Calculated properties

[r2SCAN+rVV10] polar orthorhombic (Pca21) HfO2 with In on 18.8% of the cation sites and compensating vacancies on 4.69% of the O sites, stress-free, one quasi-random Hf26In6O61 cell, uniform polarization reversal with the polar and spacer layers swapping roles: mean distance moved by the anions relative to the cations = 0.478 Å, average dynamical charge per anion along the switching path = -1.95 e